Sc3Ni (Cmcm), -1.5% biaxial strain in the (001) plane / DFT-r2SCAN / average DOS within approximately ±0.2 eV of the Fermi level 1.189 states/eV per atom / strain energy 3.619 meV atom⁻¹ / average in-plane stress (tensile positive) -1.801 GPa
AuVO2 (R-3m), at 15 GPa / DFT-r2SCAN / volume 10.9 Å^3/atom
ScPt5As (P4/mmm) / DFT-PBEsol / average DOS within approximately ±0.2 eV of the Fermi level 0.210 states/eV per atom / G_Hill 82.06 GPa / E_VRH 218.6 GPa / elastic stiffness c11 309.9 GPa / elastic stiffness c12 176.9 GPa / elastic stiffness c13 169.8 GPa
MgCd2Zn2O5 (C222_1) / SG4 / volume 13.5 Å^3/atom
Pt2Zn4GaSi (P-6m2) / DFT-PBEsol / average DOS within approximately ±0.2 eV of the Fermi level 0.162 states/eV per atom
Co4AgRu5 (P4/mmm) / DFT-PBEsol / elastic stiffness c13 205.2 GPa / elastic stiffness c33 367.0 GPa / elastic stiffness c44 163.2 GPa / maximum spin magnetic moment on a single atom 0.787 μ_B / polycrystalline Poisson's ratio ν (Hill average) 0.288 / aggregate compressional wave velocity V_P 6.226 km/s
Sn2BiScSe2S3 (Cm), +3.6% biaxial strain in the (001) plane, other dimensions held / PET-OMat-S (machine-learned potential) / strain energy 19.04 meV atom⁻¹ / average in-plane stress (tensile positive) 2.771 GPa
In5GaP3Sb3 (P3m1) / DFT (LDA) (remark: doubtful: it includes the strain energy of another functional's geometry) / E_f -0.09 eV per atom
Ca2ScAsO6 (Fm-3m) / DFT-HSE06 / ρ_calc 4.317 g/cm^3 / ⟨d_NN⟩ 2.015 Å / lattice parameter a 7.694 Å / mean distance d_avg of the 6 nearest atoms from the As site 1.810 Å
Ti2NbVO8 (P2/m) / DFT-PBEsol / average DOS within approximately ±0.4 eV of the Fermi level 0.359 states/eV per atom / spin polarisation near the Fermi level 67.85 % / maximum spin magnetic moment on a single atom 1.499 μ_B
Zr4TiVN6 (Amm2) / DFT-r2SCAN / ρ_calc 6.830 g/cm^3 / ⟨d_NN⟩ 2.197 Å / lattice parameter a 5.394 Å / b-axis lattice constant 3.087 Å / lattice constant c 16.00 Å / mean distance d_avg of the 6 nearest atoms from the V site 2.169 Å
YSc5SiSe3S2 (Cm) / DFT-PBEsol / E_f -1.68 eV per atom
C4H6N4O3Se2 (P-1), -2.4% biaxial strain in the (100) plane, other dimensions held / HSE06+D3(BJ) / calculated bandgap 4.19 eV
Sn3Ge2Si7 (P3m1), +1% biaxial strain in the (11-20) plane / DFT-r2SCAN / strain energy 2.476 meV atom⁻¹ / average in-plane stress (tensile positive) 1.633 GPa
tribromofluoromethane (Pnma), at 6 GPa / r2SCAN+D3(BJ) / lowest zone-centre optic mode frequency (negative when imaginary) 40.86 cm⁻¹
Pd8Ag (I4/mmm), +3.6% biaxial strain in the (001) plane / SevenNet-l3i5 (machine-learned potential) / strain energy 11.75 meV atom⁻¹ / average in-plane stress (tensile positive) 2.898 GPa
Mg2ZnBN3 (P63/mmc) / DFT-r2SCAN / calculated direct band gap 1.270 eV
DyCuOSe (P4/nmm), -0.75% biaxial strain in the (100) plane / DFT-PBEsol / volume 15.7 Å^3/atom
neon (Fm-3m) / PET-MAD-S 1.6+D3(BJ) (machine-learned potential) / G_Hill 1.39 GPa / E_VRH 3.72 GPa / elastic stiffness c11 4.57 GPa / elastic stiffness c12 3.66 GPa / elastic stiffness c44 2.79 GPa / polycrystalline Poisson's ratio ν (Hill average) 0.343
MgInAlTe4 (I-4) / DFT-r2SCAN / hole effective mass (harmonic mean over directions) 0.356 m_0 / G_Hill 15.59 GPa / E_VRH 39.31 GPa / elastic stiffness c11 39.74 GPa / elastic stiffness c12 20.74 GPa
Zn4PbGeO8 (C2/m) / DFT-HSE06 / calculated bandgap 2.28 eV
Ba2CaB6O12 (R-3) / DFT-HSE06 / lattice parameter a 7.168 Å / lattice constant c 18.00 Å / ρ_calc 3.555 g/cm^3 / ⟨d_NN⟩ 1.533 Å [measured: a = 7.17, c = 17.68 Å]
CaAgS2 (P4/mmm) / SevenNet-l3i5 (machine-learned potential) / E_f -0.99 eV per atom
CCl3F3Si (C2/m), at 1 GPa / SevenNet-l3i5+D3(BJ) (machine-learned potential) / lowest zone-centre optic mode frequency (negative when imaginary) 31.03 cm⁻¹
Ta2Nb5 (I4/mmm) / OFR2 / average DOS within approximately ±0.2 eV of the Fermi level 1.474 states/eV per atom
PtSc2SnO6 (R3) / MACE-MPA-0 (machine-learned potential) / E_f -2.23 eV per atom
Nb2V2C3N (R-3m) / DFT-HSE06 / calculated bandgap 0.00 eV
Mo3S2Te4 (P3m1), at 3 GPa / r2SCAN+D3(BJ) / lattice parameter a 3.360 Å / lattice constant c 20.18 Å / ρ_calc 7.261 g/cm^3 / ⟨d_NN⟩ 2.604 Å / shortest Te–X distance (X in the first shell) 2.684 Å / maximum distance from Te to its first-shell neighbors 2.685 Å
ZnSn4Se5 (R-3m) / DFT-r2SCAN / ρ_calc 6.093 g/cm^3 / ⟨d_NN⟩ 2.921 Å / lattice parameter a 4.160 Å / lattice constant c 51.01 Å / mean distance d_avg of the 6 nearest atoms from the Zn site 2.771 Å
Hf6SnBi2 (P-62m) / AM05 / calculated bandgap 0.00 eV
ScAl6GaN8 (P3m1) / DFT-PBEsol / optical absorption threshold at 10 per micron 3.883 eV / reflectance at 589 nm 16.96 % / refractive index n (λ = 589 nm) 2.401 / optical constant k at λ = 589 nm 0.000 / refractive index n (λ = 193 nm) 2.863 / optical constant k at λ = 193 nm 1.282
C8H26Al2N4 (P-1), +1% biaxial strain in the (001) plane / rVV10 / m_e* 1.19 m_0